DFT results

CuIn₄SbF₂₀ (P1̄) / HSE06+D3 / calculated min. direct gap: 3.20 eV / calculated band-gap energy (incl. SOC): 3.19 eV / D_calc: 4.48 g cm⁻³ / ΔE vs. competing phases: 13 meV per atom